CrCoRu2 (P4/mmm) / DFT-r2SCAN / T_C: 1210 K / mean-field transition temperature T_MF: 1500 K / Weiss temperature: -43 K / magnon energy bandwidth: 564 meV